Ba2Ag3Se2S2 (I4/mmm); r2SCAN; formation energy -1.12 eV/atom
TaV3Pd4 (I4mm); PBEsol; formation energy -0.22 eV/atom
AuInBi (P3m1); MACE-MPA-0 (machine-learned potential); formation energy -0.13 eV/atom
InCu5Ga2 (I4/mmm); mBEEF (remark: doubtful: it includes the strain energy of another functional's geometry); formation energy -0.02 eV/atom
Sc6GaN7 (I4/mmm); vdW-DF3-opt2; formation energy -1.88 eV/atom
AsSBr (P2_1/m), isolated sheet, number of layers: 1; PET-OMAD-S+D3(BJ) (machine-learned potential); formation energy -0.38 eV/atom
Fe6InGaB (P-6); PET-OMat-S (machine-learned potential); formation energy -0.03 eV/atom
Ta3W4Mo2 (P-3m1); MACE-MPA-0 (machine-learned potential); formation energy -0.08 eV/atom
Pd4Cu3In2 (C2/m); PBEsol; formation energy -0.31 eV/atom
Rh2InSn (I4/mmm); SCAN+rVV10; formation energy -0.40 eV/atom
CrTiZrN3 (I4mm); r2SCAN; formation energy -1.50 eV/atom
BaPdCuGa (R3m); MACE-MPA-0 (machine-learned potential); formation energy -0.45 eV/atom
SrCd2 (Imma); WC; formation energy -0.39 eV/atom
CuZn2Al (I4/mmm); r2SCAN+D4; formation energy -0.03 eV/atom
Sc5Bi4Se (I4/mmm); optPBE-vdW (remark: doubtful: it includes the strain energy of another functional's geometry); formation energy -0.87 eV/atom
TaRu (Cmmm); r2SCAN; formation energy -0.38 eV/atom
vacancy-ordered double perovskite rubidium hexabromostannate(IV); r2SCAN+SOC (remark: doubtful: it includes the strain energy of another functional's geometry); formation energy -1.52 eV/atom
Li3AcBi2 (P-3m1); LDA (remark: doubtful: it includes the strain energy of another functional's geometry); formation energy -0.77 eV/atom
MoCuAl4 (P4/mmm); HSE06 (remark: doubtful: it includes the strain energy of another functional's geometry); formation energy 0.10 eV/atom
BaSrCdPBi (Cmc2_1); HSE06; formation energy -0.97 eV/atom
MgNiGa (P-62m); r2SCAN; formation energy -0.27 eV/atom
Zr5Se3S (Cm); AM05 (remark: doubtful: it includes the strain energy of another functional's geometry); formation energy -1.27 eV/atom
Hf4MoPd3 (P4/mmm); r2SCAN; formation energy -0.51 eV/atom
BaIr2In5 (Immm); HSE06 (remark: doubtful: it includes the strain energy of another functional's geometry); formation energy -0.41 eV/atom
K2HfH6 (P-62m); SevenNet-l3i5 (machine-learned potential); formation energy -0.20 eV/atom
CrNbCN (R3m); HSE06 (remark: doubtful: it includes the strain energy of another functional's geometry); formation energy -0.56 eV/atom
TiPt8 (I4/mmm); LDA (remark: doubtful: it includes the strain energy of another functional's geometry); formation energy -0.46 eV/atom
RhNiCu4 (P4/mmm); MACE-MPA-0 (machine-learned potential); formation energy 0.05 eV/atom
Na4LiSbO5 (Cm); N12; formation energy -1.54 eV/atom
CaSrZnBi2 (Cmc2_1); PBEsol; formation energy -0.66 eV/atom
Sr3Au2Pb4 (C2/m); optB88-vdW (remark: doubtful: this method may have relaxed the cell to another structure than the given one); formation energy -0.51 eV/atom
TiPdAu2 (Pmmn); TM (remark: doubtful: it includes the strain energy of another functional's geometry); formation energy -0.45 eV/atom